{"formula": "A15 Nb3Si", "sg": "Pm-3n, No. 223", "xc": "PBEsol", "remark": "doubtful: the average over energy may be far from the value at the Fermi level itself, and can even change the other way", "density of states within about 0.4 eV of the Fermi level [states/eV per atom]": 1.012}
{"formula": "tetragonal Bi2Pd", "case": "at a (001) biaxial strain of -1.2%", "xc": "r2SCAN+SOC", "density of states within about 0.4 eV of the Fermi level [states/eV per atom]": 0.411}
{"formula": "Ag3W", "sg": "Fm-3m", "xc": "revPBE", "remark": "doubtful", "density of states within about 0.4 eV of the Fermi level [states/eV per atom]": 0.898}
{"formula": "PtMo3Se8", "sg": "Pmm2, No. 25", "xc": "LDA", "density of states within about 0.4 eV of the Fermi level [states/eV per atom]": 0.366}
{"formula": "Co2HfSi2", "sg": "I4/mmm, No. 139", "case": "Ge substituting for Si (Ge_{Si}), substitution level 1/10", "xc": "PBEsol", "density of states within about 0.4 eV of the Fermi level [states/eV per atom]": 0.558}
{"formula": "HfTi2NiSi4", "sg": "Pm", "xc": "LDA", "density of states within about 0.4 eV of the Fermi level [states/eV per atom]": 0.578}
{"formula": "Hf3P2Se3", "sg": "P-62m, No. 189", "xc": "PBE", "density of states within about 0.4 eV of the Fermi level [states/eV per atom]": 0.253}
{"formula": "Ge5C", "sg": "I-4m2, No. 119", "xc": "r2SCAN", "density of states within about 0.4 eV of the Fermi level [states/eV per atom]": 0.086}
{"formula": "NbWS2Se2", "sg": "P3m1, No. 156", "case": "Ta substituting for W (Ta_{W}), substitution level 1/4", "xc": "PBE+D3(BJ)", "remark": "doubtful", "density of states within about 0.4 eV of the Fermi level [states/eV per atom]": 0.491}
{"formula": "WMo3C4", "sg": "P-6m2, No. 187", "case": "O substituting for C (O_{C}) (next to 6 Mo), substitution level 1/12", "xc": "PBE", "density of states within about 0.4 eV of the Fermi level [states/eV per atom]": 0.169}
{"formula": "HfTiS2Se2", "case": "Bi substituting for Hf (Bi_{Hf}) in a sheet, with 16.7% bismuth", "xc": "PBE", "density of states within about 0.4 eV of the Fermi level [states/eV per atom]": 0.148}
{"formula": "WMo2", "sg": "P-3m1, No. 164", "xc": "WC", "density of states within about 0.4 eV of the Fermi level [states/eV per atom]": 0.615}